DFT results

Q: What does r2SCAN meta-GGA give for a Ga dangling bond (backed by two As and one O) with Ge in place of the Ga near the interface of Al2O3 on Ga-terminated GaAs(001) (0.7 Å into the GaAs from interface 1, the upper cation-terminated (001) face of GaAs against Al2O3) (remark: one site in one model; shallow levels aren't counted)?
A: The thermodynamically stable charge state for all Fermi levels in the GaAs gap is 0.00 e.

Task: estimate the r2SCAN meta-GGA result for a near-interface oxygen vacancy in the HfO$_2$/Ga-terminated GaAs(001) stack (2.3 Å into the amorphous HfO2 from interface 2, the lower cation-terminated (001) face of GaAs against HfO2, at a site bonded to 3 Hf) (remark: one site in one model; shallow levels aren't counted; the defect moves or rebonds away from this site; a lower structure may be missing).
Answer: thermodynamically stable charge state for all Fermi levels in the GaAs gap 2 e